Simulation summary

We ran r2SCANh on zinc blende CdTe in F-43m, no. 216 and found that its computed E_gap is 1.79 eV. As measured, CdTe (F-43m) has a band gap of 1.56 eV (zincblende, 300 K). We ran LDA on Ni₃Al in Pm-3m, no. 221 (in the Pt₃Al lattice) and found that its computed E_gap is 0.00 eV. Experimentally, unstrained Ni3Al (Cu3Au type, Pm-3m) has a band gap of 0 eV (a metal, no gap). When SnWO₅ in Pmn2₁, no. 31 (-3% biaxial (001) strain at constant perpendicular cell length) is calculated with vdW-DF2, the computed E_gap is 0.54 eV. We ran HSE06@PBE on MgCdAlGa3S8 in R3m and found that its computed E_gap is 2.36 eV. When MgI₂ in P4₂/nmc, no. 137 is calculated with r2SCAN+D3(BJ), the computed E_gap is 3.99 eV. We ran GGA-PBE on ordered Ge₀.₅Si₀.₅O₂ in C222₁, no. 20 and found that its computed E_gap is 4.07 eV. We ran r2SCAN0 on tetragonal PbTiO₃ (+3% biaxial (110) strain at constant perpendicular cell length) and found that its computed E_gap is 4.02 eV. We ran HSE on ordered Ge₀.₃₇₅Si₀.₆₂₅ in Cmm2, no. 35 (pressurized to 6 GPa) and found that its computed E_gap is 0.87 eV.